Computed values

harmonic phonons (r²SCAN+U, with PBEsol+U's Born charges) gives V₅O₆(BO₃) (Cmc2₁, No. 36) an RMS displacement of O along one axis at 298 K (r2SCAN+U) of 0.092 angstrom and an O-projected average phonon frequency ω_avg (r²SCAN+U) of 461 cm^-1.